Crystal & Space group & Functional & E_f [eV per atom] & expt. \\
\hline
Bi24Cu7FeO48 & C2 & r2SCAN+U & -1.17 & - \\
Li3Ga3SiTe4Se4 & P2 & r2SCAN+rVV10 & -0.75 & - \\
Be3Al4O9 & P1 & HSE & -2.99 & - \\
Lu2BiO3Cl3 & P2_1/m & PBE0 & -2.54 & - \\
ScNiB4 & I4/mmm & r²SCAN & -0.53 & - \\
cubic SrF2 & Fm-3m & r²SCAN & -4.25 & formation enthalpy -289 kcal/mol (298 K) \\
RbScF4 & Cmcm & r²SCAN & -3.90 & - \\
BeGeN2 & P-4m2 & r²SCAN & -0.76 & - \\
CuHgSBr & P2_1/m & HSE & -0.42 & - \\
Zr4TiC2N3 & C2/m & r²SCAN & -1.56 & - \\
La2Hf3 & Cmcm & r²SCAN & 0.10 & - \\
Na3TaO4 & I-43m & HSE & -2.35 & - \\